Computed values

r2SCAN meta-GGA run on SnNiYb (Pnma) finished: total DOS at the Fermi energy calculated with SOC = 2.05 per eV per atom
r2SCAN+rVV10 run on Sr2Y2Bi2P (I4/mmm) finished: total DOS at the Fermi energy calculated with SOC = 0.61 per eV per atom
r2SCAN meta-GGA run on Ir3CaBa2O12 (C2/m) finished: total DOS at the Fermi energy calculated with SOC = 0.30 per eV per atom
r2SCAN meta-GGA run on Ir3LaP (I4mm) finished: total DOS at the Fermi energy calculated with SOC = 0.58 per eV per atom, cohesion energy calculated with SO coupling = 6.11 eV atom⁻¹
r2SCAN meta-GGA run on Sn3Pd2Mg3 (Cmcm) finished: total DOS at the Fermi energy calculated with SOC = 0.43 per eV per atom
r2SCAN meta-GGA run on Pa2CeLi3Se6 (C2/m) finished: total DOS at the Fermi energy calculated with SOC = 0.40 per eV per atom
r2SCAN meta-GGA run on Sn2Pt9Y (P4/mmm) finished: total DOS at the Fermi energy calculated with SOC = 0.42 per eV per atom
r2SCAN+rVV10 run on Y8SbP3Te4 (R-3m) finished: total DOS at the Fermi energy calculated with SOC = 0.35 per eV per atom
r2SCAN meta-GGA run on Mg4RuPtSi2 (P-6m2) finished: total DOS at the Fermi energy calculated with SOC = 0.18 per eV per atom, cohesion energy calculated with SO coupling = 3.96 eV atom⁻¹
r2SCAN meta-GGA run on RhVTa2 (Ama2) finished: total DOS at the Fermi energy calculated with SOC = 0.48 per eV per atom, cohesion energy calculated with SO coupling = 6.56 eV atom⁻¹
r2SCAN meta-GGA run on AlZn2Pt8 (C2/m) finished: total DOS at the Fermi energy calculated with SOC = 0.71 per eV per atom, cohesion energy calculated with SO coupling = 4.77 eV atom⁻¹
r2SCAN meta-GGA run on LaPd2SnBi (P4/nmm) finished: total DOS at the Fermi energy calculated with SOC = 0.40 per eV per atom